First-principles data

Crystal; System; Theory; Remark; Result
bare Ru(0001); I atom (bonded to 3 Ru of the surface) of reacted EtI (split into C2H5 (on Ru) and I (on Ru)), coverage 0.99 per nm²; PBEsol ΔSCF on r²SCAN+rVV10 geometries; "its lab check passed, but had no case like this; other products may be lower"; binding energy Eb of the iodine 3d5/2 level with respect to the Fermi energy after calibration to one experimental line 620.03 eV
gas-phase dissociation SnMe3Ph → SnMe3 + Ph; -; ωB97M-V//ωB97X-D3(BJ); not checked against measurements; bond strength (BDE, 0 K) 3.43 eV
the reaction MoNCl* → MoCl* + N* on Mo/N-terminated β-Mo2N(001); -; RPBE//rev-vdW-DF2; this method puts whole depositions too far uphill; energy of reaction with all species adsorbed separately 0.43 eV
otherwise hydrogen-terminated Si(111) surface; reaction H2O(g) → OH* + H* (dissociative adsorption) at two neighbouring top atoms (bare Si and bare Si), 1.15 nm² supercell; RPBE//r²SCAN+rVV10; not checked against measurements; "reactant adsorption energy (negative if bound) -0.49 eV; reaction energy ΔE, separated reactants → product -2.49 eV"